{"compound": "ordered Hf0.5Zr0.5TaSe4", "system": "point defect Va_Se^× (next to 2 Hf and 1 Ta) in a sheet, 36 atoms per supercell", "method": "HSE06", "density of states within about 0.4 eV of the Fermi energy [states/eV per atom]": 0.214}
{"compound": "Na2Ta2Se3Te", "space_group": "Cm", "method": "GGA-PBEsol", "remark": "doubtful", "harmonic mean of the directional hole effective masses [m_e]": 0.762}
{"compound": "K2B2Se7", "space_group": "P-1", "system": "point defect B_Se^× (site 3 of 4), 44 atoms per supercell", "method": "GGA-PBEsol", "net spin magnetic moment per cell [μB]": 1, "largest on-site spin moment [μB]": 0.235}
{"compound": "RhMgSb", "space_group": "F-43m", "system": "(110) surface, film thickness 10.9 Å", "method": "GGA-PBEsol", "density of states within about 0.2 eV of the Fermi energy [states/eV per atom]": 0.687}
{"compound": "CaHfIr", "space_group": "P4/nmm", "system": "(100) surface, 6.7 Å film", "method": "GGA-PBEsol", "density of states within about 0.2 eV of the Fermi energy [states/eV per atom]": 1.019}
{"compound": "Ta4Pt", "space_group": "I4/m", "method": "EAM (force field)", "lowest optical phonon frequency at Γ (imaginary shown as negative) [cm⁻¹]": 93.97}
{"compound": "ordered Cs0.5Rb0.5NaS", "space_group": "P4mm", "system": "point defect Va_Na^×, 48-atom supercell, referenced to the pure elements", "method": "r²SCAN", "formation energy E_f [eV]": 3.0}
{"compound": "Ni2Co3Fe2", "space_group": "C2/m", "system": "(100) surface, film thickness 11.5 Å", "method": "HSE06", "magnetic moment [Bohr magnetons per atom]": 1.9}
{"compound": "Sc4ZrRu5", "space_group": "P4/mmm", "system": "(110) surface, 4.5 Å film", "method": "GGA-PBEsol", "density of states within about 0.2 eV of the Fermi energy [states/eV per atom]": 1.067}
{"compound": "Ti2Cl3Br3", "space_group": "P-62m", "system": "neutral Ti vacancy, 24-atom cell, from the pure elements", "method": "r²SCAN+rVV10", "remark": "doubtful: it includes the strain energy of another functional's geometry", "formation energy E_f [eV]": 3.0}
{"compound": "In3Sb2", "space_group": "P-3m1", "system": "(10-10) surface, 17.0 Å film", "method": "r²SCAN", "mean nearest-neighbour (NN) spacing [Å]": 2.948, "geometric slab thickness excluding atomic radii [Å]": 15.49, "shortest interatomic contact [Å]": 2.814}
{"compound": "Ni2CoTe2", "space_group": "Ibam", "system": "(010) surface, film thickness 10.4 Å", "method": "MS-B86bl", "remark": "doubtful: it includes the strain energy of another functional's geometry", "surface energy γ [J m-2]": 0.3}
{"compound": "thortveitite (scandium disilicate)", "space_group": "C2/m", "system": "point defect Va_Sc^×, 33-atom supercell, referenced to the pure elements", "method": "r²SCAN", "formation energy E_f [eV]": 15.1}
{"compound": "Al2InSc3N6", "space_group": "Pmmm", "system": "point defect Sc_In^×, 48-atom supercell, referenced to the pure elements", "method": "HSE06", "remark": "doubtful: it includes the strain energy of another functional's geometry", "formation energy E_f [eV]": -5.0}
{"compound": "SnTe3", "space_group": "P4/nmm", "method": "rev-vdW-DF2", "remark": "doubtful: it includes the strain energy of another functional's geometry", "E_form [eV per atom]": -0.1}
{"compound": "Al12Ti", "space_group": "Im-3", "system": "(001) surface, film thickness 11.4 Å", "method": "MS1", "remark": "doubtful: it includes the strain energy of another functional's geometry", "surface energy γ [J m-2]": 1.0}